According to SevenNet-0+D3(BJ) (machine-learned potential), the (1 0 0) surface plane of ordered Ge0.5Si0.5O2 (space group #5) (d_slab = 4.2 Å) has an E_surf of 0.6 J/m2.
According to MACE-MPA-0 (machine-learned potential), the (1 1 0) surface plane of MoTiSi4 (space group #22) (d_slab = 6.0 Å) has an E_surf of 2.3 J/m2.
At the PBEsol level, the (0001) surface plane of Ga3Pt2 (space group #164) (d_slab = 10.4 Å) shows an E_surf of 1.2 J/m2.
At the RPBE level, the (1 1 0) surface plane of L10 ZnNi (d_slab = 5.7 Å) (remark: doubtful: it includes the strain energy of another functional's geometry) shows an E_surf of 1.3 J/m2.